{"compound": "ReWCr10", "space_group": "C2/m", "method": "LDA", "remark": "doubtful: it includes the strain energy of another functional's geometry", "WCr5–ReCr5 mixing energy (Cmmm endmembers as reference) [meV/atom]": -3.967}